## LiCu₂ [Fd3̄m], spin-orbit: if heavy
anisotropic Eliashberg theory in r2SCAN results
r2SCAN superconducting critical temperature from the anisotropic Eliashberg equations with any spin–orbit coupling (SOC) correction applied: 0.0 K

## Zr₄Ni₄GaGe₂As [I4̄2m]
Meep, on r2SCAN with the gap of HSE06 results
wire grid polarizer contrast ratio at 365 nm: 50.9 dB
wire-grid polarizer transmittance at 365 nm: 58 %

## CdTe2 [Pa-3], temperature: 300
Boltzmann equation in r2SCAN+rVV10 results
isotropic average of the lattice thermal conductivity tensor at 300 K (Boltzmann transport, r2SCAN meta-GGA): 0.79 W/(m K)
r2SCAN BTE phonon thermal conductivity κph in the direction of poorest heat conduction at 300 K: 0.79 W/(m K)
r2SCAN Boltzmann-transport lattice thermal conductivity anisotropy (highest/lowest direction) at 300 K: 1.00
mean relative phonon linewidth at 300 K (BTE, r2SCAN): 6.80 %
wave-like tunneling fraction of the lattice thermal conductivity at 300 K from the Boltzmann transport equation with r2SCAN: 22.43 %

## (0001)-oriented LiMn₃Ge₂Te₆ surface [R3̄m]
r2SCAN results
surface formation energy: 0.32 J/m2